compound & symmetry & case & functional & remark & result \\
\hline
α-TeO2 & P41212 & As on Te's site & DFT (r2SCAN) & - & nearest-neighbour distance d_NN of As (neighbour: O), charge +1 1.68 Å; off-center distance of the As dopant, charge state +1 0.50 Å \\
the reaction (CH3)3CN* → CH3C(CH2)(CH3)N* + H* on Mo(110) & - & - & RPBE//rev-vdW-DF2 & not checked against measurements & Δ_rE for separately adsorbed species -0.01 eV \\
the reaction CH2N* → HCN* + H* on Si-terminated NiSi2(111) & - & - & harmonic transition-state theory on rev-vdW-DF2 & this method missed its lab check on barriers; the barrier may be too low, as DFT didn't follow the whole path & log10 k_fwd (s⁻¹) at 200 °C 1.3; log10 k_fwd (s⁻¹) at 300 °C 3.4; log10 k_fwd (s⁻¹) at 400 °C 4.8; log10 of the reverse rate constant in s⁻¹ at 300 °C, per site at unit coverages 7.9 \\
monoclinic gallium sesquioxide & - & N on the O site, on O bonded to 4 Ga at 2.01 Å on average, magnetization 1 μB per cell at charge 0 and 0 μB per cell at charge -1, not the lowest-energy form at charge 0 & DD-r²SCAN & such values missed their lab check & ΔE_rel at q = 0, initial geometry q = -1 1.38 eV; HR factor, q = 0, starting at the q = -1 geometry 41; accepting-mode phonon energy ħΩ for charge state 0, along the 0/-1 configuration coordinate 29 meV; ΔE_rel at q = -1, initial geometry q = 0 1.71 eV; HR factor, q = -1, starting at the q = 0 geometry 38; accepting-mode phonon energy ħΩ for charge state -1, along the 0/-1 configuration coordinate 41 meV \\